compound; space group; case; functional; remark; result
diamond cubic Si; Fd-3m; B on Si's site next to interstitial Cr, charge +1, spin 2, about Cs symmetry, nucleus: Si with 4 Si at 2.35 to 2.45 Å and 1 Cr at 2.50 Å, 2.5 Å from the atom with the most spin; r2SCAN on HSE06 geometries; -; spin density integrated over the atom's Voronoi cell 0.107 electrons
β-Si3N4; P63/m; Hf on Si's site, charge -1, spin 1/2, about Cs symmetry, nucleus: Si with 4 N at 1.67 to 1.77 Å, 2.95 Å from the atom with the most spin; r2SCAN on HSE06 geometries; -; spin density integrated over the atom's Voronoi cell 0.011 electrons
4H-SiC; P6_3mc; C-vacancy pair (C(Si)–Va(Si)), 4H polytype, charge -2, spin 1, on the hexagonal site of Si and the quasi-cubic site of Si, about C1 symmetry, nucleus: Si with 4 C at 1.83 to 1.93 Å, 3.53 Å from the atom with the most spin; DD-PBE0 on HSE06 geometries; -; spin density integrated over the atom's Voronoi cell 0.008 electrons
α-quartz SiO2; P3_221; Sc atom occupying a Si lattice site (Sc(Si)), charge 0, spin 1/2, about C1 symmetry, nucleus: Si with 4 O at 1.59 to 1.67 Å, 1.67 Å from the atom with the most spin; DFT-HSE06; HSE06, which gave the structure, may spread the hole too far; "spin density integrated over the atom's Voronoi cell -0.010 electrons; spin-up minus spin-down s occupation in the atom's PAW sphere -0.004 electrons; p-orbital spin population in the atom's PAW sphere -0.010 electrons; d-projected spin magnetization within the atom's PAW sphere -0.001 electrons"
monoclinic HfO2; P21/c; Ti on Hf's site next to a vacancy of O, charge 0, spin 1, on the O site with 3 Hf at a mean 2.08 Å, about C1 symmetry, nucleus: Hf with 6 O at 2.03 to 2.16 Å, 4.08 Å from the atom with the most spin; PBEsol on HSE06 geometries; -; spin density integrated over the atom's Voronoi cell 0.138 electrons
α-Ge; -; divacancy (Va(Ge)–Va(Ge)), at the measured lattice, charge -2, spin 1, about C2h symmetry, nucleus: Ge with 4 Ge at 2.45 to 2.52 Å, 2.52 Å from the atom with the most spin, mean of 4 alike; PBEsol on HSE06 geometries; "the ground state is unsure; probably depends on the cell's size"; spin density integrated over the atom's Voronoi cell 0.035 electrons
sinoite (Si2N2O); -; Zn atom occupying a Si lattice site (Zn(Si)), charge +1, spin 3/2, about C1 symmetry, nucleus: Si with 1 O at 1.61 Å and 3 N at 1.70 to 1.75 Å, 3.36 Å from the atom with the most spin, mean of 3 alike; PBEsol on HSE06 geometries; not fully relaxed; spin density integrated over the atom's Voronoi cell 0.002 electrons